PtIrCoFe6(11-21) surface (No. 164) / r2SCAN / surface energy: 2.5 J/m²
RhSr2Se3F (No. 7) / r2SCAN / density: 5.34 g/cm³ / energy above competing phases: 75 meV/atom / cohesive energy: 4.53 eV/atom
Ti3GaO6 (No. 33) / r²SCAN+U / density: 4.63 g/cm³ / energy above competing phases: 59 meV/atom
IrNbAlTe5 (No. 11) / r²SCAN+rVV10 / energy of formation: -0.5 eV per atom
GaAuBaO4 (No. 13) / r2SCAN / energy of formation: -1.6 eV per atom
Ca2PdZrO6 (P21) / r2SCAN / net moment: 0.0 μB per atom
MnVB2 (No. 38) / r2SCAN / energy of formation: -0.6 eV per atom
CrCo2Ge (No. 194) / r2SCAN / largest atomic moment: 2.82 μB / magnetisation: 0.00 T / size of the spin polarisation at Fermi level: 0.00 % / lead of parallel spins over the best other order: -63 meV per magnetic atom
NiCu3O5 (No. 2) / r²SCAN+U / volume: 10 Å³ per atom
Cu2Ni2Fe5O12 (C2/m) / r2SCAN / volume: 10 Å³ per atom
Zr3Nd2N3 (No. 11) / r2SCAN / volume: 17 Å³ per atom
OsNa2F7 (No. 1) / r2SCAN (remark: the magnetic order is undecided) / largest atomic moment: 1.41 μB / magnetisation: 0.00 T / lead of parallel spins over the best other order: -1 meV per magnetic atom